r²SCAN on r²SCAN+rVV10 geometries predicts that an F atom (in F4W; bonded to W, and to Al of the surface) of reacted WF6 (split into F4W (on Al and O) and 2 × F (on Al)) on pristine α-Al2O3(0001) (θ = 0.73 nm⁻²) (remark: other products may be lower) has a Q_Bader of F (ground state) of -0.78 e, a Bader charge of F with the core hole (hole charge included) of -0.02 e and a ΔN_Bader of the adsorbate (core-hole state minus ground state, overestimates charge transfer) of 0.25.